First-principles data

| Compound | Space group | Case | Functional | Remark | Result |
|---|---|---|---|---|---|
| sternbergite (AgFe2S3) | - | at 300 K | r²SCAN | - | median mean free path of heat-carrying phonons 32 nm; thermal-conductivity-weighted median phonon group velocity 1.7 km/s; median lifetime of the phonons responsible for heat conduction 20 ps |
| Ca2GeP2 | Cmc21 | - | r²SCAN | signs depend on the cell's orientation | Pockels tensor component r33 (electronic part) -3.51 pm/V; Pockels tensor component r51 (electronic part) -0.65 pm/V; Pockels tensor component r42 (electronic part) -0.67 pm/V; Pockels tensor component r23 (electronic part) -0.66 pm/V; Pockels tensor component r13 (electronic part) -0.56 pm/V |
| Ca2CuAlO5 | Ima2 | at 600 K | r²SCAN | - | median mean free path of heat-carrying phonons 9.7 nm; thermal-conductivity-weighted median phonon group velocity 3.8 km/s; median lifetime of the phonons responsible for heat conduction 2.2 ps |
| Hf2N2Se | P63/mmc | at 600 K | r²SCAN | - | median speed of heat-carrying phonons along the highest-κ direction 1.7 km/s; median relaxation time τ of the heat carriers in the direction of maximum thermal conductivity 7.6 ps |